Q: What does G0W0@r2SCAN, with the vacuum from r2SCAN give for a (001)-oriented monoclinic La5O2NS4 surface in C2/m, no. 12?
A: The depth of the G0W0 quasiparticle conduction band edge below the vacuum level is 3.54 eV and the IP (G0W0, most stable surface) is 5.93 eV.

Q: What does G0W0@r2SCAN, with the vacuum from r2SCAN give for a (100)-oriented monoclinic Rb3BO3 surface in P21/c, no. 14?
A: The depth of the G0W0 quasiparticle conduction band edge below the vacuum level is -1.21 eV and the IP (G0W0, most stable surface) is 4.23 eV.